alpha-quartz SiO2 in P3221, Al on Si's site next to interstitial Li, in its lowest form at each charge / HSEsol (remark: the supercell may bias an open shell's anisotropy; not checked against measurements) / slope of defect formation energy vs. (001) biaxial tensile strain, charge state +1, Fermi level at VBM -66 meV/% / strain sensitivity of the defect formation energy under [100] uniaxial tensile stress, signed minimum over orientations (q = +1, Fermi level at VBM) -42 meV/% / maximum strain derivative of the defect formation energy over orientations, uniaxial tension along [100], charge state +1, Fermi level at the VBM -7 meV/%
a-GaZnO (Ga:Zn = 1:5), Zn atom (bonded to 4 O; 3.91 Å from the defect) at interstitial H (charge +1; as a hydroxyl; nearest metals Zn at 2.3 Å, Zn at 2.4 Å, Zn at 2.4 Å, Ga at 2.6 Å and Zn at 3.1 Å) / LAK on r2SCAN geometries (remark: such values missed their lab check; a learned potential made the glass; includes a lasting rearrangement of the glass) / ⁶⁷Zn quadrupolar coupling constant C_Q -36.4 MHz